First-principles data

Calculations on Ni(N$_2$H$_4$)(H$_2$O)$_5$²⁺ (aq) (octahedral, triplet, ligand bound by 1 amine N; ligand, in any protonation state: hydrazine) with B3LYP-D4/C-PCM with no outer waters yield a Ni-N(amino) bond length of 2.088 Å, a shortest nickel–water bond length of 2.096 Å and a greatest nickel–oxygen bond length to an aqua ligand of 2.104 Å.